Calculated properties

Within PET-MAD-S 1.6 (machine-learned potential), monoclinic SnGe2Te3 (Cm) is found to have a V/N of 29.9 Å^3/atom. Within r²SCAN+D3(BJ), an atomically thin sheet of monoclinic In2TeSe (Cm) (N = 2 layers) (remark: doubtful) is found to have a VBM depth below vacuum of 5.63 eV. Within PBEsol, a neutral missing Zn atom (VZn) (7-fold site) in triclinic NaScZn4As4 (sodium scandium zinc arsenide) (P-1) (periodic cell with 30 atoms) is found to have a calculated energy gap between occupied and unoccupied states of 0.000 eV. Within PBE, FePtNi2 (Pmmm) (remark: without LO-TO splitting) is found to have a highest phonon wavenumber at q = 0 (without LO–TO splitting) of 236 1/cm. Within r2SCAN, a substitutional Ta impurity at the Zr site (TaZr) (next to 6 N) in trigonal Zr3CN2 (P-3m1) (with 16.7% tantalum) (remark: doubtful: differences from other cells or methods may come from unequal k-meshes, smearings or other settings) is found to have a DOS within ~0.4 eV of EF of 0.288 states/eV per atom. Within PBEsol, the (110) surface of AgGaTe2 (I-42d) (6.7 Å film) is found to have a surface energy per unit area of 0.30 J/m². The neutral Si self-interstitial (Si_i) in triclinic SnGe4Si7 (P1) (24-atom host supercell, chemical potentials taken from the elemental phases) was studied in r2SCAN, where its defect formation enthalpy ΔHf equals 3.96 eV. rock-salt CdSe was studied in PBEsol (remark: doubtful), where its DOS within ~0.2 eV of EF equals 0.199 states/eV per atom. A neutral Si-on-In antisite defect (SiIn) in monoclinic In2GeSiO7 (Cm) (periodic cell with 33 atoms) was studied in PBEsol, where its mean radial shift ⟨Δr⟩ of the defect's first neighbours (negative if inward) equals -0.325 Å and its maximum displacement of a host atom from its unrelaxed position equals 0.937 Å. Within PBE, Mg5ZnO6 (C2/m) is found to have a cell length a of 10.00 Å, a b-axis length of 3.019 Å, a cell length c of 8.530 Å, a mass density of 4.031 g/cc, a mean NN distance of 2.122 Å and a conventional unit-cell parameter β of 115.2 degrees. Within vdW-DF-cx, the (11-20) hexagonal Y2O2S surface (P-3m1) (5.6 Å thick layer) (remark: doubtful: it includes the strain energy of another functional's geometry) is found to have a surface energy per unit area of 1.56 J/m². Within PBEsol, a neutral Al-on-Cl antisite in a sheet of AlCl3 (32-atom cell, Al-rich) is found to have a defect formation enthalpy ΔHf of 3.32 eV. Within HSE06, the (11-20) trigonal In2GaAsSb2 surface (P3m1) (8.8 Å thick layer) is found to have an EA of 3.71 eV. Within PBE+D3(BJ), a substitutional Bi impurity at the Mo site (BiMo) (next to 6 S) in trigonal MoSeS (P-3m1) (with 8.33% bismuth) is found to have a cell length a of 3.281 Å, a cell length c of 24.59 Å, an average distance from the dopant site to its 6 nearest neighbors of 2.717 Å and a lattice volume change on a per-atom basis of 3.514 %. Within PBE, the (10-10) 3R-LaCuO2 surface (6.7 Å thick layer) is found to have a VBM depth below vacuum of 4.08 eV. Within AM05, orthorhombic Ni2Pt4Si3 (nickel platinum silicide) (Amm2) is found to have a DOS within ~0.4 eV of EF of 0.291 states/eV per atom.